When tetrakis(dimethylamido)hafnium adsorbed on a full inhibitor layer of bis(dimethylamino)dimethylsilane (bound by SiMe2(NMe2)2 → SiC6H17N2* + ½ H2; 1.2 per nm²) on clean platinum (111) surface (lateral cell area: 1.67 nm²) is calculated with r2SCAN+rVV10, the shortest distance from the molecule's Hf to the surface's Pt is 2.89 Å, the shortest distance from the molecule's N to the surface's Pt is 2.08 Å, the height of the precursor's Hf above the undisturbed layer's top heavy atom is -1.9 Å and the net Bader charge of the adsorbed molecule is 0.29 e.